Within DFT-r2SCAN, a germanium dopant on a gallium site in a sheet of InGaTe2 (Ge doping level: 11.1%) is found to have a height between the outermost atoms of 5.298 Å, a mean distance from the doped site to its 4 nearest neighbours of 2.764 Å and a change in area per atom of 0.879 %. A neutral tellurium-on-bismuth antisite in a sheet of GeBi2Te4 (biaxial strain ε∥ = +1%, cell size 28 atoms) was studied in DFT-PBEsol, where its height between the outermost atoms equals 10.77 Å, its mean outward shift of the defect site's first shell of neighbours equals -0.002 Å and its largest shift of a host atom equals 0.108 Å. Within DFT-PBEsol, a chlorine dopant on a sulfur site in a sheet of SnSSe (Cl doping level: 8.33%) is found to have a height between the outermost atoms of 3.184 Å, a mean distance from the doped site to its 3 nearest neighbours of 2.796 Å and a change in area per atom of 0.686 %. A neutral tantalum-site vacancy in a sheet of TaMoS4 (36-atom supercell) was studied in DFT-r2SCAN, where its height between the outermost atoms equals 3.110 Å, its mean outward shift of the defect site's first shell of neighbours equals 0.042 Å and its largest shift of a host atom equals 0.092 Å. Within rVV10, a sheet of C [R-3m] (2 layers) (remark: doubtful: the cell's symmetry or starting geometry may have kept it from a lower structure) is found to have a height between the outermost atoms of 3.607 Å and a mean spacing of the layers of 3.607 Å. Within DFT-r2SCAN, a neutral Mg-on-Ti antisite in a sheet of MgTiO3 (30-atom cell) is found to have a height between the outermost atoms of 3.040 Å, a mean outward shift of the defect site's first shell of neighbours of 0.095 Å and a largest shift of a host atom of 0.267 Å. Within DFT-PBEsol, a (001) slab of Li4NH (~10 Å thick, outermost Li replaced by Ag) is found to have a height between the outermost atoms of 10.47 Å and a distance from a replaced site to the nearest atom of the rest of the film of 1.751 Å. Within DFT-r2SCAN, a neutral zirconium-on-hafnium antisite in a sheet of Hf2ZrS4Te2 (36-atom supercell) is found to have a height between the outermost atoms of 3.747 Å, a mean outward shift of the defect site's first shell of neighbours of 0.022 Å and a largest shift of a host atom of 0.025 Å. A (001) slab of NiH (~7 Å thick, outermost Ni replaced by Li) was studied in DFT-PBE, where its height between the outermost atoms equals 5.574 Å and its distance from a replaced site to the nearest atom of the rest of the film equals 1.867 Å. Within DFT-r2SCAN, a chlorine dopant on a sulfur site in a sheet of MoS2 (Cl doping level: 7.14%) is found to have a height between the outermost atoms of 3.254 Å, a mean distance from the doped site to its 3 nearest neighbours of 2.545 Å and a change in area per atom of 0.828 %. Within DFT-PBE, a neutral gallium-on-tellurium antisite in a sheet of GaTe (36-atom supercell) is found to have a height between the outermost atoms of 5.069 Å, a mean outward shift of the defect site's first shell of neighbours of 0.051 Å and a largest shift of a host atom of 0.080 Å. Within DFT-PBEsol, a (001) film of IrO2 (about 10 Å thick, with Ge for the outermost Ir) is found to have a height between the outermost atoms of 8.016 Å.